orthorhombic Li2GeI4 [Fmm2]; r²SCAN; e33,max 0.69 C m⁻²; maximum longitudinal piezoelectric strain coefficient 28.4 pC/N; g33,max 133.1 mV m/N; largest shear piezoelectric strain constant 60.5 pC/N; hydrostatic piezoelectric charge coefficient 19.4 pC/N; max. k_t² 7.6 %
orthorhombic HgLi2OF2 [Cmc21]; r²SCAN; e33,max 0.22 C m⁻²; maximum longitudinal piezoelectric strain coefficient 6.9 pC/N; g33,max 117.9 mV m/N; largest shear piezoelectric strain constant 14.7 pC/N; hydrostatic piezoelectric charge coefficient 2.5 pC/N; max. k_t² 1.7 %
orthorhombic Li6KI7 [Cmc21]; r2SCAN+rVV10; e33,max 0.27 C m⁻²; maximum longitudinal piezoelectric strain coefficient 23.7 pC/N; g33,max 440.0 mV m/N; largest shear piezoelectric strain constant 31.2 pC/N; hydrostatic piezoelectric charge coefficient 1.3 pC/N; max. k_t² 6.9 %
NaPbF3 [R3c]; GGA-PBEsol; e33,max 1.07 C m⁻²; maximum longitudinal piezoelectric strain coefficient 29.4 pC/N; g33,max 181.0 mV m/N; largest shear piezoelectric strain constant 52.6 pC/N; hydrostatic piezoelectric charge coefficient 19.2 pC/N; max. k_t² 14.9 %
triclinic CdI2O6 [P1]; GGA-PBEsol; e33,max 1.41 C m⁻²; maximum longitudinal piezoelectric strain coefficient 65.9 pC/N; g33,max 514.4 mV m/N; largest shear piezoelectric strain constant 53.9 pC/N; hydrostatic piezoelectric charge coefficient 55.6 pC/N; max. k_t² 45.8 %
hexagonal CsNb3O12SeTe [P63]; r²SCAN; e33,max 0.56 C m⁻²; maximum longitudinal piezoelectric strain coefficient 9.9 pC/N; g33,max 66.2 mV m/N; largest shear piezoelectric strain constant 19.2 pC/N; hydrostatic piezoelectric charge coefficient 11.1 pC/N; max. k_t² 3.8 %
monoclinic VO2F [Cc]; GGA-PBEsol; e33,max 2.05 C m⁻²; maximum longitudinal piezoelectric strain coefficient 52.2 pC/N; g33,max 314.6 mV m/N; largest shear piezoelectric strain constant 72.6 pC/N; hydrostatic piezoelectric charge coefficient 37.7 pC/N; max. k_t² 52.9 %
hexagonal Cs2Mo3O12Se [P63]; r²SCAN; e33,max 0.46 C m⁻²; maximum longitudinal piezoelectric strain coefficient 18.5 pC/N; g33,max 184.9 mV m/N; largest shear piezoelectric strain constant 40.9 pC/N; hydrostatic piezoelectric charge coefficient 8.4 pC/N; max. k_t² 6.0 %
orthorhombic CdLi2OCl2 [Cmc21]; r²SCAN; e33,max 0.45 C m⁻²; maximum longitudinal piezoelectric strain coefficient 15.4 pC/N; g33,max 191.1 mV m/N; largest shear piezoelectric strain constant 30.5 pC/N; hydrostatic piezoelectric charge coefficient 7.3 pC/N; max. k_t² 4.1 %
κ-Ga2O3 [Pna21]; r²SCAN; e33,max 0.96 C m⁻²; maximum longitudinal piezoelectric strain coefficient 7.2 pC/N; g33,max 42.9 mV m/N; largest shear piezoelectric strain constant 15.5 pC/N; hydrostatic piezoelectric charge coefficient 1.1 pC/N; max. k_t² 2.0 %
monoclinic Li4Na2Br3Cl3 [Cm]; GGA-PBEsol; e33,max 0.64 C m⁻²; max. k_t² 30.5 %; highest piezoelectric coupling k² for thickness-shear vibration 56.5 %; maximum effective transverse piezoelectric coefficient e31,f 0.89 C m⁻²; (e31,f²/ε)_max 10.4 GPa
orthorhombic MoScBiO6 [Pca21]; r²SCAN; e33,max 1.30 C m⁻²; maximum longitudinal piezoelectric strain coefficient 10.8 pC/N; g33,max 52.6 mV m/N; largest shear piezoelectric strain constant 24.2 pC/N; hydrostatic piezoelectric charge coefficient 5.8 pC/N; max. k_t² 5.4 %
B4 MgS; GGA-PBEsol; e33,max 0.68 C m⁻²; maximum longitudinal piezoelectric strain coefficient 17.6 pC/N; g33,max 219.6 mV m/N; largest shear piezoelectric strain constant 22.0 pC/N; hydrostatic piezoelectric charge coefficient 2.1 pC/N; max. k_t² 8.6 %
monoclinic MoO2F2 [Cc]; r²SCAN; e33,max 0.95 C m⁻²; maximum longitudinal piezoelectric strain coefficient 24.3 pC/N; g33,max 285.7 mV m/N; largest shear piezoelectric strain constant 40.8 pC/N; hydrostatic piezoelectric charge coefficient 18.9 pC/N; max. k_t² 29.8 %
triclinic Al7ScMg5Si5N18 [P1]; r²SCAN; e33,max 1.98 C m⁻²; maximum longitudinal piezoelectric strain coefficient 8.8 pC/N; g33,max 72.9 mV m/N; hydrostatic piezoelectric charge coefficient 2.1 pC/N; max. k_t² 11.5 %; highest piezoelectric coupling k² for thickness-shear vibration 11.4 %
monoclinic Li4BH4Cl3 [Cc]; GGA-PBEsol; e33,max 0.33 C m⁻²; maximum longitudinal piezoelectric strain coefficient 26.3 pC/N; g33,max 355.3 mV m/N; largest shear piezoelectric strain constant 39.1 pC/N; max. k_t² 6.1 %; highest piezoelectric coupling k² for thickness-shear vibration 16.9 %
MgP2H4 [Pna21]; GGA-PBEsol; e33,max 0.02 C m⁻²; max. k_t² 0.5 %; highest piezoelectric coupling k² for thickness-shear vibration 0.7 %; maximum effective transverse piezoelectric coefficient e31,f 0.02 C m⁻²; (e31,f²/ε)_max 0.0 GPa
triclinic AlB2P3O12 [P1]; r²SCAN; e33,max 0.32 C m⁻²; hydrostatic piezoelectric charge coefficient 1.4 pC/N; max. k_t² 2.5 %; highest piezoelectric coupling k² for thickness-shear vibration 2.9 %; maximum effective transverse piezoelectric coefficient e31,f 0.27 C m⁻²; (e31,f²/ε)_max 1.9 GPa
cubic Al3Ga3Sr4O12Te [P-43n]; r²SCAN; e33,max 0.49 C m⁻²; maximum longitudinal piezoelectric strain coefficient 6.3 pC/N; g33,max 63.6 mV m/N; largest shear piezoelectric strain constant 11.0 pC/N; hydrostatic piezoelectric charge coefficient 0.0 pC/N; max. k_t² 1.8 %
BaNdO(BO3) [Pm]; r²SCAN; e33,max 1.52 C m⁻²; maximum longitudinal piezoelectric strain coefficient 19.7 pC/N; g33,max 72.1 mV m/N; largest shear piezoelectric strain constant 34.4 pC/N; hydrostatic piezoelectric charge coefficient 0.3 pC/N; max. k_t² 6.3 %
rhombohedral Nb3Na4SbO12 [R3c]; r²SCAN; e33,max 2.97 C m⁻²; maximum longitudinal piezoelectric strain coefficient 16.4 pC/N; g33,max 37.7 mV m/N; largest shear piezoelectric strain constant 30.6 pC/N; hydrostatic piezoelectric charge coefficient 9.8 pC/N; max. k_t² 9.0 %
rhombohedral ZrPbO3 [R3c]; GGA-PBEsol; e33,max 6.29 C m⁻²; maximum longitudinal piezoelectric strain coefficient 62.1 pC/N; g33,max 62.2 mV m/N; largest shear piezoelectric strain constant 118.7 pC/N; hydrostatic piezoelectric charge coefficient 32.1 pC/N; max. k_t² 30.0 %
DyGeBO5 [P31]; GGA-PBEsol; e33,max 0.75 C m⁻²; maximum longitudinal piezoelectric strain coefficient 3.4 pC/N; g33,max 33.7 mV m/N; largest shear piezoelectric strain constant 7.1 pC/N; hydrostatic piezoelectric charge coefficient 2.3 pC/N; max. k_t² 1.3 %
orthorhombic ordered In0.5Ga0.5N [Pna21]; LDA; e33,max 1.09 C m⁻²; maximum longitudinal piezoelectric strain coefficient 5.2 pC/N; g33,max 42.8 mV m/N; largest shear piezoelectric strain constant 7.5 pC/N; hydrostatic piezoelectric charge coefficient 0.2 pC/N; max. k_t² 3.2 %
TbScNb2O8 [C2]; GGA-PBEsol; e33,max 0.59 C m⁻²; maximum longitudinal piezoelectric strain coefficient 5.5 pC/N; g33,max 24.5 mV m/N; largest shear piezoelectric strain constant 16.0 pC/N; hydrostatic piezoelectric charge coefficient 0.2 pC/N; max. k_t² 0.6 %
orthorhombic LaO2H [Pmn21]; r²SCAN; e33,max 0.46 C m⁻²; maximum longitudinal piezoelectric strain coefficient 5.3 pC/N; g33,max 35.7 mV m/N; largest shear piezoelectric strain constant 13.5 pC/N; hydrostatic piezoelectric charge coefficient 3.2 pC/N; max. k_t² 0.9 %
tetragonal ordered Hf0.5Zr0.5O2 [P-4m2]; r²SCAN; e33,max 1.67 C m⁻²; hydrostatic piezoelectric charge coefficient 0.0 pC/N
NaCoBeH6 [P3m1]; GGA-PBEsol; e33,max 0.54 C m⁻²; hydrostatic piezoelectric charge coefficient 12.9 pC/N; max. k_t² 6.7 %; algebraically smallest principal piezoelectric strain constant under a polar-axis field 2.8 pC/N; maximum effective transverse piezoelectric coefficient e31,f 0.66 C m⁻²